Computed values

When the metathesis reaction MoO2Br2 + In(CH3)3 → MoO2(CH3)Br + In(CH3)2Br in the gas phase is calculated with ωB97X-D3(BJ), the Mo-C distance (new bond, first product) is 2.09 Å, the Mayer bond index for the Mo-C bond formed in the first product is 1.07, the Hirshfeld stockholder charge on the first product's molybdenum atom is 0.86 e, the length of the newly formed In–Br bond in the second product is 2.49 Å, the In–Br Mayer bond order in the second product (new bond) is 0.93 and the Hirshfeld charge of the indium atom in the second product is 0.59 e.